Simulation summary

[DFT (PBEsol)] Sc3Rh7P4 (C2/m), neutral P vacancy (5-fold site), 28-atom cell: density of states within about 0.4 eV of the Fermi level = 0.500 states/eV per atom
[r2SCAN+rVV10] delta-WN (P-6m2), substitutional B on the N site (B_N), 1 out of 18: density of states within about 0.4 eV of the Fermi level = 0.460 states/eV per atom